amorphous Si84B16 oxynitride with 52% N / r2SCAN (remark: a learned potential made the glass) / static dielectric constant: 5.95
amorphous As38In5Se57 / r2SCAN (remark: a learned potential made the glass) / static dielectric constant: 15.0
amorphous Hf₀.₄Y₀.₂₃Al₀.₂₁Zr₀.₁₆O₁.₆N₀.₁₂ / r2SCAN (remark: a learned potential made the glass) / static dielectric constant: 19.2
amorphous Ga₀.₃₆In₀.₃₃Sn₀.₃₁O₁.₆₅₅ / r2SCAN (remark: a learned potential made the glass) / static dielectric constant: 14.7
amorphous Al₀.₇₆Si₀.₂₄O₀.₆₆N₀.₆₄ / r2SCAN (remark: a learned potential made the glass) / static dielectric constant: 9.46
amorphous In₂O₃-GeO₂-SnO₂-ZnO (24.5 mol% SnO₂, 22.7 mol% In₂O₃ and 20.9 mol% ZnO, balance GeO₂) / r2SCAN (remark: a learned potential made the glass) / static dielectric constant: 13.0
amorphous La₂O₃-BaO (49.3 mol% La₂O₃, balance BaO) / r2SCAN (remark: a learned potential made the glass) / static dielectric constant: 22.3
amorphous SnO₂-ZnO-Ga₂O₃ (43.3 mol% ZnO and 11.1 mol% Ga₂O₃, balance SnO₂) / r2SCAN (remark: a learned potential made the glass) / static dielectric constant: 13.8